DFT results

Compound & Symmetry & Functional & ΔH_f [eV atom⁻¹] \\
\hline
ordered Bi₂S₀.₅Te₀.₅Se₂ & Cm & PET-MAD-S 1.6+D3(BJ) (machine-learned potential) & -0.43 \\